HfZrSn2O6 (space group R3m); r2SCAN+rVV10; density 6.98 g/cm^3; energy above the convex hull of competing phases 152 meV/atom; cohesion energy 6.40 eV/atom
MnFeHfN3 (space group P3m1); r2SCAN; density 7.63 g/cm^3; energy above the convex hull of competing phases 122 meV/atom; cohesion energy 5.61 eV/atom
ZrCo2Ag (space group Fm-3m); r2SCAN; density 8.62 g/cm^3; energy above the convex hull of competing phases 255 meV/atom; cohesion energy 4.43 eV/atom; DOS at the Fermi level 0.44 per eV per atom
Ti2Mo3Al5 (space group C2/m); r2SCAN; density 5.61 g/cm^3; energy above the convex hull of competing phases 43 meV/atom; cohesion energy 4.76 eV/atom; DOS at the Fermi level 0.43 per eV per atom
Ca3(O3)(SeO3)3 (space group P1); r2SCAN; density 3.25 g/cm^3; cohesion energy 4.22 eV/atom [measured: Ca3(O3)(SeO3)3 (tetragonal, I41/a): density 3.93 g/cm³]
Heusler Co2MnSn; r2SCAN; density 9.19 g/cm^3; cohesion energy 4.12 eV/atom; DOS at the Fermi level 0.38 per eV per atom
Cu3RuO4 (space group P-1); r2SCAN; density 6.43 g/cm^3; energy above the convex hull of competing phases 22 meV/atom; DOS at the Fermi level 0.24 per eV per atom
NaLaFe2O6 (space group R32); r2SCAN; density 5.67 g/cm^3; cohesion energy 5.28 eV/atom; DOS at the Fermi level 0.182 per eV per atom
CuAu2GeP2 (space group Cmmm); r2SCAN+rVV10; density 9.31 g/cm^3; energy above the convex hull of competing phases 169 meV/atom; cohesion energy 3.79 eV/atom; DOS at the Fermi level 0.34 per eV per atom
ZnAl2GeSe6 (space group Pna21); r2SCAN+rVV10; density 4.48 g/cm^3; energy above the convex hull of competing phases 22 meV/atom; cohesion energy 3.70 eV/atom
CoSnF7 (space group P-1); r2SCAN+U+rVV10; density 4.86 g/cm^3; energy above the convex hull of competing phases 16 meV/atom
Mn3MoN4 (space group C2/m); r2SCAN; density 6.86 g/cm^3; energy above the convex hull of competing phases 3 meV/atom; cohesion energy 4.92 eV/atom; DOS at the Fermi level 0.15 per eV per atom
calcium carbonate (space group C2221); r2SCAN; density 3.30 g/cm^3; energy above the convex hull of competing phases 299 meV/atom; cohesion energy 5.78 eV/atom [measured: CaCO3 (R-3c): cohesive energy 2850 kJ/mol, or 5.908 eV per atom (standard enthalpy of atomisation); CaCO3 (trigonal (marble), R-3c): density 2.71 g/cm³]
Ca3MoO5 (space group P21/c); r2SCAN; density 4.21 g/cm^3; energy above the convex hull of competing phases 89 meV/atom; cohesion energy 5.71 eV/atom
cobalt monogermanide (space group P21/c); r2SCAN; density 8.87 g/cm^3; energy above the convex hull of competing phases 120 meV/atom; cohesion energy 4.29 eV/atom; DOS at the Fermi level 0.07 per eV per atom [measured: CoGe (Ni3Sn4 type, C2/m): density 8.24 g/cm³ (pycnometric)]
CuNi4Se5 (space group C2/m); r2SCAN+rVV10; density 7.11 g/cm^3; energy above the convex hull of competing phases 37 meV/atom; cohesion energy 4.03 eV/atom; DOS at the Fermi level 0.20 per eV per atom